Sr12Ca4BiAs3Te10 (Pm), (10-3) surface / r²SCAN+rVV10 / E_surf: 0.54 J/m^2
chalcopyrite InAlAs₂ / r²SCAN with spin-orbit coupling / r2SCAN k-linear spin-splitting coefficient at the CBM: 0.02 eV Å / proportion of Rashba-type spin texture at the CB edge calculated with r²SCAN: 0.00 % / valley splitting energy at the top of the valence band with the r2SCAN meta-GGA: 0.000 meV